At the LDA level, a two-dimensional (2D) nanosheet of FePTe3 (in-plane uniaxial ε = +1%, ⊥ shortest lattice translation) shows an ionization potential of 4.93 eV. At the RPBE+D3 level, a two-dimensional (2D) nanosheet of GeSSe (remark: doubtful) shows an ionization potential of 5.60 eV. According to r2SCAN, a two-dimensional (2D) nanosheet of GaTe (+1% in-plane biaxial strain) has an ionization potential of 5.26 eV. According to r2SCAN, a two-dimensional (2D) nanosheet of WMoTe4 has an ionization potential of 4.97 eV. According to rSCAN, a two-dimensional (2D) nanosheet of Ge2SSe (keeping the Sn2SSe lattice) has an ionization potential of 5.44 eV. According to LDA, a sheet of Hf2ZrS3Se3 has an ionization potential of 5.83 eV. According to PBEsol, a two-dimensional (2D) nanosheet of As2Se3 (+2.4% in-plane biaxial strain) has an ionization potential of 5.37 eV. At the r2SCAN level, a sheet of HgI2 shows an ionization potential of 6.48 eV. At the HSE06@PBE level, a two-dimensional (2D) nanosheet of InSe (-0.75% in-plane biaxial strain) shows an ionization potential of 6.42 eV. According to revPBE, a two-dimensional (2D) nanosheet of ScSbSeTe2 (remark: doubtful) has an ionization potential of 4.31 eV. According to PW91, a two-dimensional (2D) nanosheet of HfS2 has an ionization potential of 6.47 eV. According to PBEsol, a two-dimensional (2D) nanosheet of Bi3GaTe6 (keeping the Bi3SbTe6 lattice) has an ionization potential of 5.34 eV. At the rev-vdW-DF2 level, a two-dimensional (2D) nanosheet of HfSnS4 shows an ionization potential of 6.76 eV. According to PBE+D3(BJ), a two-dimensional (2D) nanosheet of In2PBr (+2.4% in-plane biaxial strain) (remark: doubtful: the k-points may have missed a band edge, or a crossing of bands) has an ionization potential of 5.74 eV. According to r2SCAN, a two-dimensional (2D) nanosheet of Sb2Te3 (+1% in-plane biaxial strain) has an ionization potential of 5.18 eV. At the HSE06 level, a two-dimensional (2D) nanosheet of SnGeSe2 (remark: doubtful: the k-points may have missed a band edge, or a crossing of bands) shows an ionization potential of 4.38 eV.